DFT results

According to HSE06, orthorhombic cesium copper selenide CsCuSe (Cmcm, #63) has a calculated electronic band gap of 2.54 eV.
According to M06, orthorhombic calcium zirconium oxide Ca₂ZrO₄ (Pbam, #55) has a calculated electronic band gap of 6.16 eV.
According to HSE12, cubic ordered Ti₀.₅Hf₀.₅Zn₂ (F4̄3m, #216) (in the TiNbZn₄ lattice) has a calculated electronic band gap of 0.00 eV.
In the lab, LiGaO2 (Pna21) shows a band gap of 5.2 eV. According to B3PW91, LiGaO2 (I41/amd) has a calculated electronic band gap of 5.44 eV.
Experiment gives unstrained Sn (I41/amd) a band gap of 0 eV (a metal, no gap). According to HSE06, beta-Sn (I41/amd) (+1.5% uniaxial strain along [110]) has a calculated electronic band gap of 0.00 eV.
According to HSE12s, tetragonal WMoSn intermetallic (I4/mmm, #139) (+1% biaxial strain parallel to (001), zero out-of-plane strain) has a calculated electronic band gap of 0.00 eV.
At the r2SCAN level, monoclinic cesium potassium indium bromide Cs₂KInBr₄ (P2/m, #10) shows a calculated electronic band gap of 3.31 eV.
According to HSE06, monoclinic ordered PbZnSe₀.₅S₀.₅Te (Pm, #6) has a calculated electronic band gap of 1.63 eV.
At the r2SCAN level, rhombohedral ordered Mg₀.₂Cd₀.₈S₀.₄Se₀.₆ (R3m, #160) (-4.5% uniaxial deformation along [0001]) shows a calculated electronic band gap of 1.46 eV.
Measurements on unstrained PtS2 (P-3m1) find a band gap of 0.95 eV. At the GFN1-xTB (tight binding) level, 1T-PtS₂ (P3̄m1, #164) ([11̄00]–[0001] shear strain: +3.38%) (remark: doubtful: it relaxed to a cell whose proportions differ from the given one's by over 8%) shows a calculated electronic band gap of 0.00 eV.
At the HSE06 level, tetragonal NbAg₄ intermetallic (I4/m, #87) (biaxial ε∥ = -2%, (001) plane) shows a calculated electronic band gap of 0.00 eV.
At the r2SCAN level, Ag2SeI4 (I4/m) (on the lattice of Ag2TeI4) shows a calculated electronic band gap of 1.58 eV.
At the mBJ level, tetragonal calcium zirconium nitride CaZrN₂ (P4/nmm, #129) shows a calculated electronic band gap of 2.15 eV.
According to B1WC, CaAgSbO4 (I-4) (on the lattice of CaAgAsO4) has a calculated electronic band gap of 2.12 eV.
According to GAM, rhombohedral Ga₅Al₂P₃Sb₄ (R3m, #160) (3 GPa) has a calculated electronic band gap of 0.00 eV.
According to HSE06, tetragonal La₈AgAuAl₂ intermetallic (I4/mmm, #139) ([100]–[001] shear strain: +4.5%) has a calculated electronic band gap of 0.00 eV.
At the PBEsol level, tetragonal LaSc₂Ga₃ intermetallic (P4/mmm, #123) shows a calculated electronic band gap of 0.00 eV.
According to HSE06, trigonal Al₂NP (P3m1, #156) (2.5 GPa) has a calculated electronic band gap of 0.34 eV.
At the HSE06 level, cubic rubidium magnesium rhodium hydride RbMgRhH₆ (F4̄3m, #216) shows a calculated electronic band gap of 4.26 eV.
According to EV93, trigonal ordered HgS₀.₃₇₅Se₀.₁₂₅Te₀.₅ (P3m1, #156) (in the Cd₈S₃SeTe₄ lattice) has a calculated electronic band gap of 0.00 eV.
Experimentally, Zr2Si (I4/mcm) has a band gap of 0 eV (tetragonal, metallic, no gap). At the optB88-vdW level, tetragonal zirconium silicide Zr₂Si (I4/mcm, #140) shows a calculated electronic band gap of 0.00 eV.
In the lab, unstrained VRu (CsCl type, Pm-3m) shows a band gap of 0 eV (a metal, no gap). According to r2SCAN, CsCl-type VRu (biaxial ε∥ = -1.5%, (110) plane) has a calculated electronic band gap of 0.00 eV.
In experiments on GeS2 (amorphous), the optical gap is 3.07 eV. According to HSE06+D3(BJ), tetragonal GeS₂ (P4₂/nmc, #137) has a calculated electronic band gap of 2.38 eV.
According to r2SCAN+D3(BJ), ZrP2O6F2 (P-3m1) has a calculated electronic band gap of 4.82 eV.